DFT results

PET-MAD-S 1.6 (machine-learned potential) gives NbMoAs4 (Cm) an E_form of -0.4 eV per atom.
PET-OMat-S (machine-learned potential) gives Mg2Zn2S3Se (P3m1) an atomic volume of 22 Å^3/atom.